formula	space group	case	theory	result
TiNb2Ga4	#139	point defect V_Ga^{0}, 28-atom simulation cell	DFT (PBEsol)	density of states within about 0.4 eV of the Fermi energy 0.539 states/eV per atom
TiMnFe4	#216	point defect Sc_Ti, substituted fraction x = 1/4	DFT (PBEsol)	density of states within about 0.4 eV of the Fermi energy 0.980 states/eV per atom; spin polarization near the Fermi level 19.13 %; net magnetic moment of the simulation cell (spin only) 38.49 μB; max. atomic spin moment m_s 3.235 μB
Ni3AuO	#221	point defect N_O, substituted fraction x = 1/7	HISS	density of states within about 0.4 eV of the Fermi energy 0.365 states/eV per atom
A15 V3Pd	#223	point defect Ca_V, with 4.17% calcium	HISS	density of states within about 0.4 eV of the Fermi energy 0.602 states/eV per atom